* W(110), with half a layer of O in threefold hollows (2×1), recoil ejection of W from the surface, kick along the outward normal to the W atom, which has 10 W-W and 2 W-O bonds to the surface and lies 1.14 Å below the highest atom, 1.13 nm² cell at 0 K, one trajectory after a recoil of 14.23 eV: r2SCAN molecular dynamics W kinetic energy perpendicular to the surface at 14.84 fs 12.11 eV, W kinetic energy perpendicular to the surface at 27.92 fs 10.17 eV, W kinetic energy perpendicular to the surface at 44.95 fs 8.68 eV, W kinetic energy perpendicular to the surface at 62.92 fs 6.92 eV, W kinetic energy perpendicular to the surface at 80.92 fs 5.25 eV, W kinetic energy perpendicular to the surface at 104.92 fs 3.02 eV